Simulation summary

* an Al dangling bond (backed by three N) with Si in place of the Al near the interface of Si3N4 on the polar faces of Al0.25Ga0.75N, 0.7 Å into the Al0.25Ga0.75N from interface 1, the metal face, (0001), of Al0.25Ga0.75N against Si3N4: TASK (remark: one site in one model; one charge is only metastable; the carrier is trapped on other atoms nearby; the same calculation in HSE06 missed its lab check) transition level above valence band of Al0.25Ga0.75N (0/-1) 4.17 eV, transition level above valence band of Al0.25Ga0.75N (-1/-2) 4.34 eV
* O_i at the SiO2/Al0.25Ga0.75N interface for both polarities of Al0.25Ga0.75N, 0.5 Å into the amorphous SiO2 from interface 2, the N face, (000-1), of Al0.25Ga0.75N against SiO2, bonded to 1 Ga + 1 Si at charge +2, bonded to 1 Ga + 1 Si at charge -2: r2SCAN (remark: one site in one model; includes a wider rearrangement of the stack; the defect moves or rebonds away from this site; an unsure charge correction; its depth differs with its charge; the same calculation in HSE06 missed its lab check) transition level above valence band of Al0.25Ga0.75N (0/-2) 1.66 eV